{"compound": "Ce5Si3", "space_group": "P63/mcm, #193", "method": "r2SCAN meta-GGA", "volume per atom [A^3/atom]": 27.4}
{"compound": "Dy2Pd2Ga", "space_group": "C2/c", "method": "anisotropic Eliashberg theory in r2SCAN", "anisotropic Eliashberg Tc (r2SCAN) [K]": 0.7}
{"compound": "Sc2SbS (10-12) surface", "space_group": "P63/mmc, #194", "method": "r2SCAN meta-GGA", "surface energy γ [J m-2]": 0.94}
{"compound": "BaLaMgRuO6", "space_group": "Pc, #7", "method": "time-dependent r2SCAN", "TDDFT principal electron energy-loss peak position [eV]": 30.0}
{"compound": "D022-TiGa3", "space_group": "I4/mmm, #139", "method": "r2SCAN meta-GGA", "enthalpy of formation [eV/atom]": -0.40}
{"compound": "Na2CdGeO4", "space_group": "I-4, #82", "method": "r2SCAN meta-GGA", "bulk modulus B [GPa]": 71}
{"compound": "BaAg4Te3 (113) surface", "space_group": "Cmcm, #63", "method": "r2SCAN+rVV10", "surface energy γ [J m-2]": 0.47}
{"compound": "Rb3Y(BO3)2", "space_group": "Pnnm", "method": "r2SCAN+rVV10", "shear modulus [GPa]": 32, "modulus of elasticity [GPa]": 86}
{"compound": "GaSiO3", "space_group": "P-31m, #162", "system": "temperature: 300", "method": "HSE06 hybrid DFT", "phonon thermal conductivity along c at 300 K from Boltzmann transport calculations with the HSE06 hybrid functional [W m-1 K-1]": 30.78}
{"compound": "Sn4As3", "space_group": "I-43d, #220", "method": "r2SCAN+rVV10, from the Fermi surface", "directionally averaged Drude plasma energy [eV]": 3.85}
{"compound": "CaMn2Ge2", "space_group": "I4/mmm, #139", "method": "r2SCAN meta-GGA", "calculated E_gap [eV]": 0.00}
{"compound": "Zr5VSb2", "space_group": "I4/mcm, #140", "method": "r2SCAN meta-GGA", "hyperbolic window width ΔE [eV]": 0.00, "chroma C*": 3, "lightness in CIE L*a*b* colour space": 76, "CIELAB red–green component": 2, "b* value": 3, "minimum plasma frequency over polarization directions [eV]": 1.98}
{"compound": "TcAlSi", "space_group": "I4mm, #107", "method": "r2SCAN meta-GGA", "shear modulus [GPa]": 168, "modulus of elasticity [GPa]": 396}
{"compound": "SrCaCd", "space_group": "P4/nmm, #129", "method": "r2SCAN+rVV10", "bulk modulus B [GPa]": 23}
{"compound": "SrLa3MgAlO8", "space_group": "Amm2, #38", "method": "Boltzmann equation in r2SCAN", "relative coherence contribution to the lattice thermal conductivity at 300 K (BTE, r2SCAN) [%]": 27.82, "r2SCAN Boltzmann-transport lattice thermal conductivity anisotropy (highest/lowest direction) at 300 K": 1.34, "r2SCAN BTE phonon thermal conductivity κph in the direction of poorest heat conduction at 300 K [W m-1 K-1]": 2.05, "⟨Γ/ω⟩ (phonon BTE, r2SCAN, 300 K) [%]": 7.49, "average lattice thermal conductivity at 300 K (r2SCAN) [W m-1 K-1]": 2.49}
{"compound": "Nb3Si (101) surface", "space_group": "I-4, #82", "method": "r2SCAN meta-GGA", "surface energy γ [J m-2]": 2.47}